Within r2SCAN+U, hexagonal Rb₃CoO₃ in P6₃/m is found to have a m_e* (∥ ab) of 0.53 m_0 and an electron effective mass along c of 0.75 m_0.
Within r2SCAN, tetragonal PbBeF₄ in I4₁/amd is found to have a m_e* (∥ ab) of 2.0 m_0 and an electron effective mass along c of 1.3 m_0.
Within r2SCAN+rVV10, monoclinic Tl₂TiSb₂Se₆ in C2/m is found to have a m_e* (7° from [100]) of 2.2 m_0, an effective electron mass in the b direction of 2.2 m_0 and an electron effective mass at 7° from c* of 14 m_0.
Sr2YAgS4 in P2/m was studied in r2SCAN, where its effective electron mass in the b direction equals 0.33 m_0, its effective electron mass m*_e (∥ [101]) equals 0.38 m_0 and its effective electron mass m*_e (∥ [10−1]) equals 7.8 m_0.
monoclinic TlCu(SO₄)(OH) in P2₁/m was studied in r2SCAN+rVV10, where its electron effective mass at 5° from c* equals 18 m_0 and its effective electron mass in the b direction equals 42 m_0.
Within r2SCAN, trigonal Li₁₄P₂O₃N₆ in P-3 is found to have a m_e* (∥ ab) of 0.68 m_0 and an electron effective mass along c of 0.67 m_0.
triclinic Sc₂S₃ in P-1 was studied in r2SCAN, where its m_e* at 28° from b equals 0.63 m_0 and its electron mass in a direction 28° away from the perpendicular to the b–c plane equals 0.87 m_0.
rhombohedral Li₄Dy₃ScSe₈ in R-3m was studied in r2SCAN, where its m_e* (∥ ab) equals 0.56 m_0 and its electron effective mass along c equals 0.86 m_0.
Within r2SCAN, trigonal RbKPbF₆ in P-31c is found to have a m_e* (∥ ab) of 1.3 m_0 and an electron effective mass along c of 1.4 m_0.
Within r2SCAN, Na2HPO3 in P21/c is found to have an effective electron mass at 11° to the c direction of 0.95 m_0, an electron mass in a direction 11° away from the perpendicular to the b–c plane of 2.2 m_0 and an effective electron mass in the b direction of 5.6 m_0.
orthorhombic Ba₄GaON₃ in Pbca was studied in r2SCAN, where its effective mass of electrons along the crystallographic a axis equals 0.80 m_0, its effective electron mass in the b direction equals 0.92 m_0 and its electron effective mass along c equals 0.97 m_0.
Within r2SCAN+rVV10, rhombohedral BiAsTeSe₂ in R3m is found to have a m_e* (∥ ab) of 0.11 m_0 and an electron effective mass along c of 0.30 m_0.